Within PBEsol ΔSCF on r2SCAN+rVV10 geometries, a Si atom (bonded to N and 3 C) of intact adsorbed SiMe3(NMe2) on pristine α-Al2O3(0001) (coverage 0.73 per nm²) (remark: not checked against measurements) is found to have a chemical shift of the silicon 2p3/2 binding energy relative to Si with one N and 3 C neighbours in N,N-dimethyltrimethylsilylamine vapour of 0.32 eV.
Within r2SCAN meta-GGA, a missing Ga atom in gallium mononitride (net spin 1 μB at charge -2 and 0 μB at charge -3) (remark: such values missed their lab check) is found to have a relaxation energy in charge state -2, from the equilibrium geometry of charge state -3 of 0.31 eV, a Huang–Rhys factor on the q = -2 potential energy surface, starting from the q = -3 structure of 6.5, an effective phonon energy ħΩ in charge state -2, along the -2/-3 configuration coordinate of 33 meV, a relaxation energy in charge state -3, from the equilibrium geometry of charge state -2 of 0.50 eV, a Huang–Rhys factor on the q = -3 potential energy surface, starting from the q = -2 structure of 10 and an effective phonon energy ħΩ in charge state -3, along the -2/-3 configuration coordinate of 41 meV.
RuOCp adsorbed on Ru(10-11) was studied in rev-vdW-DF2, where its Bader net charge Q_ads equals -0.50 e, its adsorption-induced work function change at a coverage of one adsorbate per 0.93 nm² equals -0.99 eV and its highest unscaled harmonic adsorbate frequency ω_max equals 3156 cm^-1.
Within r2SCAN meta-GGA, an In atom (bonded to 5 O; to 6 O without the defect; 3.66 Å from the defect) at interstitial H (charge -1; as a hydroxyl; nearest metals Zn at 2.5 Å, In at 2.5 Å, In at 2.6 Å, Zn at 2.6 Å and In at 3.6 Å) in low-density a-InGaZnO4 (ρ = 5.24 g/cm³) (remark: such values missed their lab check, which had only other elements; a learned potential made the glass; metals trap two of the electrons, and in HSE06 such forms are almost never as stable as charge +1; includes a lasting rearrangement of the glass) is found to have a ¹¹⁵In C_Q of 217 MHz and an EFG asymmetry parameter η of 0.74.
Within ωB97M-V//ωB97X-D3(BJ), gaseous Ni(dmap) (name: (1-dimethylamino-2-propoxo)nickel) (remark: a ground state's spin is unsure) is found to have a negative-ion energy change on relaxing from the neutral's geometry of -0.14 eV.
the reaction BF2* → BF* + F* on Mo(321) precovered with 23.4 B per nm² (1.11 nm² cell) was studied in harmonic transition-state theory on RPBE//rev-vdW-DF2 (remark: the surface itself rearranges; the layer rearranges into a lower form than its reference; the layer has a lower arrangement that the search missed; the barrier may be too high, as the path starts above the reactants' lowest state), where its base-10 logarithm of the per-site reverse rate constant in s⁻¹ at 300 °C and unit coverages equals 7.0.
Within HSE06 hybrid DFT, polar Pca2₁ HfO2 with cation-site fractions of 6.25% Al and 6.25% Ta (stress-free, one quasi-random Hf28Al2Ta2O64 cell, single domain, axis 1 the long one and 3 along the polarization as counted from fluorite) (remark: not checked against measurements) is found to have a piezoelectric coefficient e33 of -1.66 C m⁻², a piezoelectric coefficient e31 of -3.00 C m⁻², a piezoelectric coefficient e32 of -1.70 C m⁻², a piezoelectric coefficient e15 of -0.58 C m⁻² and a piezoelectric coefficient e24 of 0.57 C m⁻².
an O vacancy near the interface of SiO2 on the polar faces of GaN (0.7 Å into the amorphous SiO2 from interface 1, the Ga face, (0001), of GaN against SiO2, total charge +2, reaction: H in the O vacancy + H on a nearby anion → the vacancy + H2) was studied in r2SCAN + transition-state theory with a kT/h prefactor (remark: one path at one site in one model; not checked against measurements), where its decadic logarithm of the ZPVE-corrected rate constant of the reverse reaction in s⁻¹ at 125 °C equals 0.0 and its decadic logarithm of the ZPVE-corrected rate constant of the reverse reaction in s⁻¹ at 400 °C equals 5.5.
Within harmonic transition-state theory on rev-vdW-DF2, the reaction Ni(cyclo[C(CHCH3)CHCHCHCH])* → Ni* + cyclo[C(CHCH3)CHCHCHCH]* on Ni(111) (remark: this method missed its lab check on barriers) is found to have a log10(kf/s⁻¹) at 200 °C of 8.7, a log10(kf/s⁻¹) at 300 °C of 9.3, a log10(kf/s⁻¹) at 400 °C of 9.8 and a base-10 logarithm of the per-site reverse rate constant in s⁻¹ at 300 °C and unit coverages of 9.9.
An O atom (in C5H7O2; bonded to C, and to Hf of the surface; one of 2 alike) of reacted acetylacetone (enol) (split into C5H7O2 (on Hf) and H (on O)) on clean monoclinic HfO2(-111) surface (coverage 0.76 per nm²) was studied in r2SCAN+rVV10 (remark: other products may be lower), where its bond length d(O-C) equals 1.28 Å, its adsorbate–surface O–Hf bond length equals 2.12 Å and its Δz above the uppermost heavy atom of the adsorbate-free surface equals 1.0 Å.
Within rev-vdW-DF2, H2O* decomposition to OH* + H* over Mo/N-terminated β-Mo2N(001) is found to have an O-H separation at the saddle point for the dissociating bond of 1.34 Å, a TS imaginary mode frequency with a frozen slab (absolute value) of 1344 cm^-1, a net charge on the adsorbate at the saddle point (Bader partitioning) of -0.48 e and a zero-point vibrational energy correction to the forward reaction barrier of -0.22 eV.
tBuNH2 adsorbed on β-Si3N4(0001) with 6.0 NH2 and 6.0 NH per nm² (coverage 0.67 per nm², intact) was studied in rev-vdW-DF2//r2SCAN+rVV10 (remark: not checked against measurements), where its E_slab+ads − E_slab − E_ads,free equals -0.43 eV.
β-Ga2O3 (C2/m) with In on 8.33% of the Ga sites (3.2×10²¹ cm⁻³) (periodic array of neutral dopants, site beside 6 O, at the undoped r2SCAN lattice, no spin-orbit coupling) was studied in LAK on r2SCAN geometries (remark: not checked against measurements), where its calculated undoped band-gap energy Eg0 equals 3.246 eV and its calculated Eg between filled and empty bands (doped supercell, sampled k-points) equals 3.308 eV.
wurtzite GaN(0001) sandwiched between short-circuited N-terminated WN(0001) electrodes (8 cation planes thick, NiAs-type WN strained to fit the film, abrupt single-domain model, planes counted from the interface that the polarization points away from) was studied in r2SCAN+rVV10 (remark: not checked against measurements; an electrode reconstructed), where its layer-resolved density of states at EF for cation layer 1 equals 0.016 per eV per cation, its layer-resolved density of states at EF for cation layer 2 equals 0.0026 per eV per cation, its layer-resolved density of states at EF for cation layer 3 equals 0.00064 per eV per cation, its layer-resolved density of states at EF for cation layer 4 equals 0.00029 per eV per cation, its layer-resolved density of states at EF for cation layer 5 equals 0.00052 per eV per cation and its layer-resolved density of states at EF for cation layer 6 equals 0.0016 per eV per cation.
CH3NCH(ads) → CH3NC(ads) + H(ads) on the Cu(111) surface was studied in harmonic transition-state theory on RPBE//rev-vdW-DF2, where its log10(kf/s⁻¹) at 200 °C equals 7.1, its log10(kf/s⁻¹) at 300 °C equals 8.3, its log10(kf/s⁻¹) at 400 °C equals 9.2 and its base-10 logarithm of the per-site reverse rate constant in s⁻¹ at 300 °C and unit coverages equals 5.7.
Within B2GP-PLYP-D3(BJ)//ωB97X-D3(BJ), F atom loss from gaseous GeFBr3 to form GeBr3 (remark: not checked against measurements) is found to have an energy required to break the bond at T = 0 K of 4.92 eV.
When TaSi2 (P6222) is measured, the work function is 4.71 eV (298 K). tantalum disilicide(10-11) surface (space group P6_422, hexagonal) (outer planes as cut: TaSi/Si/Si/Si at depths of 0.0/0.5/1.1/1.2 Å) was studied in rev-vdW-DF2 (remark: not checked against measurements), where its WF equals 4.3 eV.
An O atom (bonded to 3 In and 1 Ga; 3.09 Å from the defect) at interstitial H (charge +1; as a hydroxyl; nearest metals In at 2.5 Å, In at 2.6 Å, Zn at 2.8 Å, In at 3.1 Å and Ga at 3.3 Å) in a-InGaZnO (In:Ga:Zn = 10:1:1) was studied in LAK on r2SCAN geometries (remark: such values missed their lab check; a learned potential made the glass; the sign means little, as η is near 1), where its oxygen-17 quadrupolar coupling C_Q equals 2.11 MHz.
a Ga vacancy with added H near the interface of amorphous Al2O3 on amorphous InGa3Zn2O8 (2.2 Å into the amorphous InGa3Zn2O8 from interface 1) was studied in r2SCAN meta-GGA (remark: one site in one model; includes a wider rearrangement of the stack; the defect moves or rebonds away from this site; not checked against measurements), where its H binding energy at fixed charge state q = -1 (free-atom reference, positive = bound) equals 3.96 eV.
the gas-phase reaction ZrCp(NMe2)3 + HF → ZrF(NMe2)3 + CpH was studied in r2SCAN-D4//PBE0-D3(BJ) (remark: not checked against measurements; the barrier from the reactants' complex may be much higher), where its enthalpy of activation, ΔH‡, at T = 298 K for a single step, with separated reactants as the zero of enthalpy equals 10.4 kJ/mol.
the gas-phase abstraction Ti(N(CH3)2)3Cp + H → Ti(CH3NCH2)(N(CH3)2)2Cp + H2 was studied in transition-state theory with Eckart tunneling on PW6B95-D3(BJ)//ωB97X-D3(BJ) (remark: not checked against measurements), where its log10 of the bimolecular rate constant in cm³/(molecule·s) at 100 °C (high-pressure limit) equals -10.9, its log10 of the bimolecular rate constant in cm³/(molecule·s) at 200 °C (high-pressure limit) equals -10.9, its log10 of the bimolecular rate constant in cm³/(molecule·s) at 300 °C (high-pressure limit) equals -10.9 and its log10 of the bimolecular rate constant in cm³/(molecule·s) at 400 °C (high-pressure limit) equals -10.8.
The initial uptake of bis(ethylcyclopentadienyl)ruthenium after the inhibitor (dimethylamino)trimethylsilane (100 Pa; a layer with a one-molecule gap in each cell wherever it stays) on bare Ru(0001) as against amorphous TiO2 with 4.1 × 10¹⁴ OH/cm² (precursor at 10 Pa) was studied in transition-state theory on r2SCAN+rVV10 (no better than guessing on published processes) (remark: this method missed its lab check on sticking probabilities; first steps on ideal surfaces, not a film's selectivity; one patch of a glass that a learned potential made; this approach missed its lab check on selectivity; uptake on Ru(0001) may be too high; uptake on TiO2 may be too low), where its log10 of the relative uptake rate on Ru(0001) versus TiO2 at 150 °C equals 19.6, its log10 of the relative uptake rate on Ru(0001) versus TiO2 at 250 °C equals 16.9 and its log10 of the relative uptake rate on Ru(0001) versus TiO2 at 350 °C equals 15.1.
HCO adsorbed on Rh(111) with a precoverage of 6.0 CO nm⁻² (1.01 nm² cell) was studied in rev-vdW-DF2 (remark: this method missed its lab check on clean surfaces), where its ΔEf (vs. CH4(g), H2O(g), H2(g)) equals 1.19 eV.
Within rev-vdW-DF2, C adlayer on the Ir(211) surface (1.09 nm² cell) (remark: lies above a mixture of thinner and denser layers in rev-vdW-DF2) is found to have a mean energy of formation per adsorbate from CH4(g) and H2(g) at 6.4 per nm² of 1.71 eV.
Within ωB97M-V with measured sublimation enthalpies and rev-vdW-DF2's formation energy of the solid, the reaction Cu(dmap)2(g) + 4 [AlH(CH3)2]2(g) → CuAl2(s) + 2 Al(dmap)(CH3)2(g) + 4 Al(CH3)3(g) + 4 H2(g) (dmap: 1-dimethylamino-2-propoxide) (remark: this method missed its lab check) is found to have a reaction enthalpy at 298 K of -2.84 eV.
Within r2SCAN+rVV10, Mo_4 on TiN(111) whose next N layer is fully replaced by O (unreacted with the surface) (remark: this method missed its lab check; an idealized termination) is found to have an energy of the heaped or upright form less the flat-lying form of 0.56 eV.
NbOBr2⁻ formation by electron attachment to gas-phase NbOBr3 with loss of a neutral bromine atom was studied in r2SCAN-D4//ωB97X-D3(BJ) (remark: not checked against measurements), where its minimum energy thermochemically required for the reaction at 0 K equals 1.80 eV.
Within DD-RSH-CAM, Fe incorporated on the Sr sublattice in cubic perovskite strontium titanium trioxide is found to have a Fe–O nearest-neighbour bond length for charge +2 of 1.94 Å, a displacement of Fe from the lattice site in charge state +2 of 1.05 Å, a Fe–O nearest-neighbour bond length for charge +1 of 1.93 Å, a displacement of Fe from the lattice site in charge state +1 of 1.03 Å, a Fe–O nearest-neighbour bond length for charge 0 of 2.11 Å and a displacement of Fe from the lattice site in charge state 0 of 0.83 Å.
the decomposition of adsorbed Al(N(CH3)2)3Br to adsorbed Al(N(CH3)2)2Br and adsorbed N(CH3)2 on Al3Ti(110) with Al termination was studied in rev-vdW-DF2 (remark: this method puts whole depositions too far uphill), where its reaction energy for separately adsorbed reactants and products equals -0.96 eV.
Within r2SCAN+rVV10, the antipolar Pbca phase of Hf0.5Zr0.5O2 with Lu and Ta substituted on 3.12% and 3.12% of the cation sites, respectively (stress-free, one quasi-random Hf15Zr15LuTaO64 cell) (remark: not checked against measurements) is found to have a ΔE relative to the polar Pca2_1 phase of -17.1 meV per formula unit.
wurtzite Al0.67Sc0.33N with La on 16.7% of the cation sites ((0001) film at +3% biaxial strain, one quasi-random Al24Sc16La8N48 cell, lowest unconstrained path found for polarization reversal in 48 formula units) was studied in DFT-LDA (remark: not checked against measurements), where its ferroelectric switching energy barrier equals 22.2 meV per formula unit.
An O atom (bonded to 4 Zn; 3.17 Å from the defect) at an O vacancy holding two H (charge +2; as one H on metal and a hydroxyl; the missing O was bonded to 4 Zn; nearest metals Zn at 2.0 Å, Zn at 2.3 Å, Zn at 2.3 Å, Zn at 2.3 Å and Zn at 3.5 Å) in a-InGaZnO (In:Ga:Zn = 1:1:4) was studied in r2SCAN meta-GGA (remark: not checked against measurements; a learned potential made the glass; without the cell's charged background, about 0.2 eV higher per unit of positive charge; with the core hole its sign may differ), where its initial-state O 1s core-level binding energy shift relative to the O average in the defect-free film equals -0.02 eV and its initial-state contribution to the O 1s binding energy shift, referenced to the same atom with no defect present equals 0.06 eV.